| Compound | System | Method | Remark | Relaxation energy (charge -1, from the geometry of charge -2) [eV] | Huang Rhys factor (charge -1, from the geometry of charge -2) | Effective phonon energy (charge -1, along the -1/-2 configuration coordinate) [meV] | Relaxation energy (charge -2, from the geometry of charge -1) [eV] | Huang Rhys factor (charge -2, from the geometry of charge -1) | Effective phonon energy (charge -2, along the -1/-2 configuration coordinate) [meV] |
|---|---|---|---|---|---|---|---|---|---|
| 2H-aluminum nitride | nearest-neighbor Hf(Al)–Va(N) pair, total magnetization (μB): 1 for q = -1, 0 for q = -2 | DD-r²SCAN | such values missed their lab check | 0.68 | 11 | 51 | 0.66 | 11 | 51 |